Calculations on Co_Mg in orthorhombic ordered Mg0.5Zn0.5O in Pmc2_1, orthorhombic (atomically ordered alloy) with r2SCAN with HSE06 band edges (remark: such peaks were too low in GaN; this method missed its lab check on levels) yield a luminescence peak if a centre of charge 0 captures a hole radiatively of 1.22 eV.
With r2SCAN with HSE06 band edges, we obtain for a vanadium-for-Hf substitution in hafnon (hafnium silicate) (remark: such peaks were too low in GaN; this method missed its lab check on levels) an emission peak energy for radiative electron capture in charge state 0 of 3.09 eV.
Calculations on Be on Mo's site in 2H-MoSe2 in P63/mmc with r2SCAN+rVV10 with HSE06 band edges (remark: such peaks were too low in GaN) yield a luminescence peak if a centre of charge -2 captures a hole radiatively of 0.96 eV.
Calculations on Re_Ca in cubic calcium fluoride in Fm-3m, cubic with r2SCAN with HSE06 band edges (remark: such peaks were too low in GaN) yield an emission peak energy for radiative electron capture in charge state +2 of 3.70 eV.
With r2SCAN with HSE06 band edges, we obtain for Co_Zr in ordered Hf0.5Zr0.5O2 in P-1, triclinic (atomically ordered alloy) (remark: such peaks were too low in GaN; this method missed its lab check on levels) an emission peak energy for radiative electron capture in charge state -1 of 2.15 eV.
Calculations on Ru on Cd's site in zinc-blende CdTe in F-43m with r2SCAN+rVV10 with HSE06 band edges (remark: such peaks were too low in GaN) yield an emission peak energy for radiative electron capture in charge state +1 of 0.64 eV.
Calculations on Ag_i in B-niobium pentoxide in C2/c, monoclinic with r2SCAN with HSE06 band edges (remark: a lower state may be missing; a charge may not be stable; such peaks were too low in GaN) yield an emission peak energy for radiative electron capture in charge state +2 of 1.53 eV.
With r2SCAN with HSE06 band edges, we obtain for Ce_Al in tetragonal ordered In0.5Al0.5P in P-4m2, tetragonal (remark: such peaks were too low in GaN; not checked against measurements) an emission peak energy for radiative electron capture in charge state +1 of 1.67 eV.
With r2SCAN with HSE06 band edges, we obtain for interstitial Fe in MgZn7Se8 in F-43m (an ordered alloy) (remark: a lower state may be missing; such peaks were too low in GaN) an emission peak energy for radiative electron capture in charge state +2 of 1.00 eV.
Calculations on Ag_Ta in orthorhombic tantalum(V) nitride (8f site, 6-fold N coordination, ⟨d⟩ = 2.09 Å) with r2SCAN with HSE06 band edges (remark: such peaks were too low in GaN) yield an emission peak energy for radiative electron capture in charge state -1 of 0.90 eV.
Calculations on Au_i in gallium phosphide with r2SCAN with HSE06 band edges (remark: a lower state may be missing; a charge may not be stable; such peaks were too low in GaN) yield a luminescence peak if a centre of charge 0 captures a hole radiatively of 0.68 eV.
With r2SCAN with HSE06 band edges, we obtain for W_Ge in argutite (germanium dioxide) (remark: such peaks were too low in GaN) an emission peak energy for radiative electron capture in charge state +2 of 1.37 eV.
With r2SCAN with HSE06 band edges, we obtain for Nb on Al's site in Al7BN8 in Cm (an ordered alloy, on the 4b site with 4 N neighbours at a mean 1.90 Å) (remark: such peaks were too low in GaN) a luminescence peak if a centre of charge +1 captures a hole radiatively of 1.79 eV.
With r2SCAN+rVV10 with HSE06 band edges + a polaron self-interaction correction, we obtain for Sr_Mg in tetragonal ordered Mg0.5Zn0.5Se in P-4m2, tetragonal (atomically ordered alloy) (remark: such peaks were too low in GaN) an emission peak energy for radiative electron capture in charge state +1 of 2.23 eV.
Calculations on Co_i in t-hafnium oxide with r2SCAN with HSE06 band edges (remark: a lower state may be missing; such peaks were too low in GaN) yield an emission peak energy for radiative electron capture in charge state +2 of 2.18 eV.
Calculations on interstitial B in ZrSiO4 in I41/amd with r2SCAN with HSE06 band edges (remark: a lower state may be missing; a charge may not be stable; such peaks were too low in GaN) yield a luminescence peak if a centre of charge -2 captures a hole radiatively of 4.09 eV.